r²SCAN gives the (100) facet of Ga3RhSr in No. 107 (8.7 Å thick) a density of states within about 0.2 eV of the Fermi level of 0.591 states/eV per atom.
MACE-MPA-0 (machine-learned potential) predicts that a neutral S-on-Sn antisite defect in SnAg2CaS4 in No. 121 (32-atom supercell, referenced to the pure elements) has a defect formation energy of 3.23 eV.
SCAN predicts that a neutral Mo vacancy (site 2 of 3) in VMo3Ga2C2 in P3m1 (32-atom cell) (remark: doubtful: the average over energy may be far from the value at the Fermi level itself, and can even change the other way) has a density of states within about 0.4 eV of the Fermi level of 0.538 states/eV per atom.
PBEsol predicts that the (101) facet of Al4CuMo in No. 123 (10.1 Å thick) has a surface energy of 1.45 J/m2.
PBEsol gives a two-dimensional crystal of NbZrSe4 a work function of 5.05 eV.
HSE06 gives Ge9C in No. 44 a density of states within about 0.2 eV of the Fermi level of 0.020 states/eV per atom.
SCAN+rVV10 gives neutral Li at an interstitial site in MnB2TiO6 in No. 148 (40-atom supercell, referenced to the pure elements) (remark: doubtful: it includes the strain energy of another functional's geometry) a defect formation energy of 0.07 eV.
HSE06 gives a neutral Ge vacancy (site 3 of 3) in Ti4Pt4Ge3Si in R3m (36-atom cell, from the pure elements) (remark: doubtful: it includes the strain energy of another functional's geometry) a defect formation energy of 4.53 eV.
PBEsol predicts that a substitutional Si impurity at the O site (6-fold site) in hexagonal La2O3 in No. 164 (5.56% Si substitution) has a net spin moment of the cell of 2 μB.
r²SCAN gives a neutral Al-on-Ga antisite defect in a sheet of AlGaSe3 (supercell size: 30 atoms) (remark: doubtful) an ionization energy of 6.60 eV.
r²SCAN+D3(BJ) gives V2WTaS8 in No. 156 a density of states within about 0.4 eV of the Fermi level of 0.280 states/eV per atom, a spin polarisation near the Fermi level of -17.74 % and a largest spin moment on one atom of 0.988 μB.
r²SCAN gives LiCrCoIO6 in R3 (remark: doubtful: it includes the strain energy of another functional's geometry) an energy of mixing from LiCo2IO6 and LiCr2IO6 in the R3 structure of 79.62 meV/atom.
r²SCAN predicts that the (100) facet of Zn2Au2Pd5 in No. 12 (11.2 Å thick) has a mean distance to the nearest neighbour of 2.643 Å, a distance between the film's outermost nuclei of 10.47 Å and a shortest distance between two atoms of 2.580 Å.
r²SCAN gives the (110) facet of InPd2 in No. 12 (3.7 Å thick) a surface energy of 1.43 J/m2.
MS1 gives Hg substituting for Cd (site 1 of 3) in Cd6ZnS7 in F222 (1 in 12) (remark: doubtful: it includes the strain energy of another functional's geometry) a substitution energy of 1.04 eV.
PBEsol predicts that Sn2CaTe3 in No. 164 has a volume of 31.5 Å³/atom.
r²SCAN gives the (110) facet of SnZnRhIr in No. 216 (6.6 Å thick) a surface energy of 1.35 J/m2.
r²SCAN predicts that In4PdY5 in No. 123 has a volume of 25.5 Å³/atom.
GAM predicts that Pd14PtAu18 in C2/m has a density of states within about 0.4 eV of the Fermi level of 0.623 states/eV per atom.
AK13 predicts that a substitutional Ta impurity at the Mg site in chalcopyrite MgSiP2 (site fraction 1/10) has a net spin moment of the cell of 0.994 μB and a largest spin moment on one atom of 0.634 μB.
r²SCAN predicts that a (110)-oriented film of TiZrO4 (thickness ≈ 7 Å, indexed as {100} in the underlying tetragonal cell, Se substituted for the outermost O) has an electron affinity of 5.56 eV.
mBEEF gives a neutral missing Sb atom in InBa3Sb2O9 in No. 164 (supercell size: 45 atoms) a density of states within about 0.4 eV of the Fermi level of 0.574 states/eV per atom.
HSE06 predicts that a substitutional Sc impurity at the Ta site in A15 AuTa3 (4.17% Sc substitution) (remark: doubtful: the cell isn't fully relaxed) has a density of states within about 0.4 eV of the Fermi level of 0.829 states/eV per atom.
PBEsol predicts that the (100) facet of ZnSr2PAs in No. 36 (6.3 Å thick) has an electron affinity of 3.33 eV.